formula; symmetry; case; functional; average distance from Y to its 8 nearest neighbors [Å]; average distance from Lu to its 8 nearest neighbors [Å]
YLuNb2O8; C2; 1 + 1 superlattice; hybrid DFT (HSE06); 2.351; 2.336